{"compound": "hydrogenated amorphous silicon carbonitride (SiCN:H) with 39% H (modelled as Si36N22C28H54)", "system": "reaction Si-H + HCl → Si-Cl + H2 of one molecule with one Si-H bond, at one 1.5 Å bond picked for a low transition state, with the attacked Si bonded to 1 H, 2 N and 1 C, and the leaving H to 1 Si", "method": "transition-state theory on r2SCAN+rVV10", "remark": "not checked against measurements; the glass is a bond-switching model; no tunnelling or back reaction", "log10 of the prefactor in s⁻¹ (including the zero-point term, 25 °C)": 13.8, "log10 of the rate constant in s⁻¹ (once the molecule is beside the bond, 400 °C)": 11.8, "log10 of the rate per bond in s⁻¹ (in equilibrium with the gas at 1 bar, 400 °C)": 1.5, "log10 of the prefactor in s⁻¹ (including the zero-point term, 400 °C)": 13.8, "log10 of the rate constant in s⁻¹ (once the molecule is beside the bond, 900 °C)": 12.7, "log10 of the rate per bond in s⁻¹ (in equilibrium with the gas at 1 bar, 900 °C)": 3.6}
{"compound": "hydrogenated amorphous silicon carbide (SiC:H) with 42% H (modelled as Si40C44H60)", "system": "reaction Si-C + HF → Si-F + H-C of one molecule with one Si-C bond, at one 1.95 Å bond picked as typical, with the attacked Si bonded to 1 H and 3 C, and the leaving C to 4 Si at angles of 108°, 109° and 110° to the bond", "method": "transition-state theory on r2SCAN+rVV10", "remark": "not checked against measurements; the glass is a bond-switching model; the highest of 2 saddles; a higher saddle may lie on the way; no tunnelling or back reaction", "log10 of the prefactor in s⁻¹ (including the zero-point term, 900 °C)": 12.2}
{"compound": "amorphous porous organosilicate (SiCOH) with a 2:3 molar ratio of methyl groups to silicon (Si27C18O45H54 structural model)", "system": "reaction Si-O + HCl → Si-Cl + H-O of one molecule with one Si-O bond, cleavage of one 1.63 Å bond chosen for a low-lying product, between an attacked Si bonded to 3 O and 1 C and a leaving O bridging 2 Si at an angle of 151°", "method": "transition-state theory on r2SCAN+rVV10", "remark": "not checked against measurements; the glass is a bond-switching model; rough, as the saddle's unstable mode wasn't resolved; no tunnelling or back reaction", "log10 of the prefactor in s⁻¹ (including the zero-point term, 25 °C)": 10.6, "log10 of the rate constant in s⁻¹ (once the molecule is beside the bond, 400 °C)": 1.7, "log10 of the rate per bond in s⁻¹ (in equilibrium with the gas at 1 bar, 400 °C)": -2.6, "log10 of the prefactor in s⁻¹ (including the zero-point term, 400 °C)": 11.1, "log10 of the rate constant in s⁻¹ (once the molecule is beside the bond, 900 °C)": 5.9, "log10 of the rate per bond in s⁻¹ (in equilibrium with the gas at 1 bar, 900 °C)": 0.8}
{"compound": "BPSG with an atomic ratio B:P:Si = 3:2:14 (modeled as Si28B6P4O75)", "system": "reaction P=O + NH3 → P(NH2)-OH of one molecule with one P=O bond, at one 1.46 Å bond picked for a low product, with the attacked P bonded to 4 O, and the double bond's O to 1 P", "method": "transition-state theory on r2SCAN+rVV10", "remark": "not checked against measurements; the glass is a bond-switching model; other bonds change too; includes the molecule's move from another atom, where it may react more easily; no tunnelling or back reaction", "log10 of the prefactor in s⁻¹ (including the zero-point term, 25 °C)": 15.8, "log10 of the rate constant in s⁻¹ (once the molecule is beside the bond, 400 °C)": -11.2, "log10 of the prefactor in s⁻¹ (including the zero-point term, 400 °C)": 14.5, "log10 of the rate constant in s⁻¹ (once the molecule is beside the bond, 900 °C)": -0.6, "log10 of the prefactor in s⁻¹ (including the zero-point term, 900 °C)": 14.1}